* L11 CuPt: GGA-PBE formation energy per atom -0.16 eV per atom